DFT results

Compound, Symmetry, Functional, Remark, E_f [eV per atom]
monoclinic Zn2Sn2AsBi3, "C2, No. 5", r²SCAN+D3(BJ)+SOC, -, 0.0
BeMgGe2As4, I-42m, rVV10, -, -0.2
trigonal W3NbSi2C6, "P3m1, No. 156", DFT (PBEsol), -, 0.3
tetragonal Zn2SnPbSb4, "I-4, No. 82", r2SCAN meta-GGA, -, -0.1
cubic SrPbF6, "Fm-3m, No. 225", DFT (PBEsol), -, -2.7
tetragonal Ti4MoIr3, "I4/mmm, No. 139", BLYP, doubtful: it includes the strain energy of another functional's geometry, -0.8
Li4IClBr2, I-4, r2SCAN meta-GGA, -, -1.8
TaNbC2, Pmmn, r2SCAN meta-GGA, -, -0.7
orthorhombic In2Ga3BAs6, "Pmm2, No. 25", vdW-DF3-opt2, -, -0.1
cubic TiIrZnAl, "F-43m, No. 216", rev-vdW-DF2, doubtful: it includes the strain energy of another functional's geometry, -0.6
tetragonal Sc6InAgZn4, "I4/mmm, No. 139", r2SCAN meta-GGA, -, -0.4
hexagonal Zr2PdN, "P6_3/mmc, No. 194", r2SCAN meta-GGA, -, -1.2
LiRhPdZn, F-43m, HSE06 hybrid DFT, -, -0.5
tetragonal LaScPt2Zn, "I-4m2, No. 119", rMS-RPBEl, -, -1.0
AgCuIn2SeSTe2, P1, r2SCAN meta-GGA, -, -0.4
tetragonal TaIr2Ga, "I4/mmm, No. 139", vdW-DF, doubtful: it includes the strain energy of another functional's geometry, -0.5